A neutral Ba vacancy in BaPt2As2 (space group I4/mmm) (25-atom cell, from the pure elements) was studied in PBEsol, where its E_form equals 4.2 eV.